We ran HSE06 on V_O with added H near the a-SiO₂/a-InGaZnO₄ interface (model 2) (3.2 Å into the amorphous InGaZnO4 from interface 1) (remark: one site in one model; includes a wider rearrangement of the stack; not checked against measurements) and found that its binding energy (positive if bound) relative to a free H atom (charge +1 before and after) is 4.05 eV.